[r2SCAN meta-GGA] In2AlAsSb2 in P3m1, trigonal, +2% (0001) biaxial strain (remark: without LO-TO splitting): ω_max(Γ) = 342 cm^-1
[BEEF-vdW] NaGaSe2 in P-3m1 (remark: without LO-TO splitting): ω_max(Γ) = 263 cm^-1